r2SCAN predicts that KPdF3 in Pm-3m has a density ρ of 4.34 g/cm3, an energy relative to the most stable decomposition products of -20 meV atom⁻¹ and an atomisation energy per atom of 3.64 eV/atom. Measurements on KPdF3 (orthorhombic, GdFeO3 type, Pnma) find a density of 4.4 g/cm³ (calculated from X-ray cell).